Calculated properties

According to PBEsol, MoFe3 in P63/mmc has a length of lattice vector a of 5.051 Å and a unit cell dimension c of 4.048 Å.

At the r2SCAN level, Ta3CN2 in R32 shows a length of lattice vector a of 5.147 Å and a unit cell dimension c of 8.613 Å.